{"compound": "GaAs(110), with one OH on each top Ga and one H on each top As", "system": "etch step *Ga + *OH + HI(g) → *Ga-I + H2O(g) (HI turning OH into H2O), 1.35 nm² cell", "method": "r2SCAN+rVV10", "remark": "the surface is metastable, as it has a lower form", "length of the newly formed Ga-I bond in the product [Å]": 2.56}